{"formula": "the reaction Mo(CH2CHCH)* → Mo* + CH2CHCH* on Mo(110)", "xc": "RPBE//rev-vdW-DF2", "barrier height from the adsorbed reactant to the transition state [eV]": 0.31}
{"formula": "reaction Ru(PhEt)(chd)* → Ru(PhEt)* + chd* on Ru(0001) precovered with 10.1 H per nm²", "case": "1.59 nm² cell, PhEt: ethylbenzene, chd: 1,3-cyclohexadiene", "xc": "optB88-vdW//rev-vdW-DF2", "remark": "the same calculation in rev-vdW-DF2 missed its lab check on clean surfaces' barriers; the search may have missed a lower arrangement of the layer; only an estimate, as no saddle converged", "barrier height from the adsorbed reactant to the transition state [eV]": 3.57, "saddle-point energy with respect to the gaseous reactant [eV]": 2.05}